Simulation summary

We ran HISS on an O vacancy near the interface of amorphous SiO2 on amorphous InGaZnO4 (5.6 Å into the amorphous SiO2 from interface 2, at a site bonded to 2 Si) (remark: one site in one model; not converged with the cell's size; the same calculation in HSE06 missed its lab check) and found that its defect level (+2/0) above EV of a-InGaZnO4 is 2.97 eV. We ran HSE06 hybrid DFT on V_O + N near the interface of a-Al2O3 on a-InGaZnO4 (a-InGaZnO4 side of interface 1, d = 0.2 Å) (remark: one site in one model; a metastable level; the glass itself may hold the carrier; includes a wider rearrangement of the stack; this method missed its lab check) and found that its defect level (+4/+3) above EV of a-InGaZnO4 is 2.15 eV.